| Crystal | Functional | Remark | Result |
|---|---|---|---|
| AgInSe$_2$(110) on top of cubic CdSe(110) | HSE06 | not checked against measurements | valence offset (film less substrate) 0.39 eV; conduction offset (film less substrate) -0.11 eV |
| film of Ag$_3$Sn on Si(100) | r2SCAN | - | interface energy 0.92 J/m² |
| Si$_{0.9}$Mg$_{0.1}$O$_{1.9}$/ML MoS$_2$ stack | r2SCAN with hybrid band edges | a learned potential made the glass; this method failed its lab check | electron barrier 2.899 eV; hole barrier 3.879 eV |
| C2/m As2Te3(100) on P21 AsS2(100) | r2SCAN+rVV10 with HSE06 band edges | - | valence offset (film less substrate) 0.95 eV; conduction offset (film less substrate) -0.44 eV |
| film of VPd$_3$ on Si(111) | r2SCAN | - | interface energy -0.78 J/m² |
| film of PdSn$_3$ on InP(100) | r2SCAN with HSE06 band edges | this method failed its lab check | electron barrier 0.43 eV; hole barrier 0.91 eV |
| Fm-3m Co2FeAl(110) on P21/c NdSe2(100) | r2SCAN+rVV10 with HSE06 band edges | this method failed a lab check: a barrier's change between two metals on one substrate; 4f levels left out | electron barrier -0.24 eV; hole barrier 0.68 eV |
| Co(0001) on LaPO4(001) (monazite structure) | r2SCAN+rVV10 | this method failed a lab check: a work of adhesion's change between two substrates | work of separation 0.88 J/m²; work of adhesion (at most twice the metal's surface energy) 0.88 J/m²; contact angle 131 degrees |